Calculated properties

r2SCAN+rVV10 run on cubic Eu1 Po1 (space group Fm3̄m, cubic) finished: imaginary part of the dielectric constant due to interband transitions at 3 eV = 6.3, imaginary part of the dielectric constant due to interband transitions at 5 eV = 9.3